Q: What does r²SCAN give for a random alloy of Al0.933Sc0.067N in P63mc?
A: The mean first-shell distance R for Al–N pairs is 1.90 Å and the mean first-shell distance R for Sc–N pairs is 2.05 Å.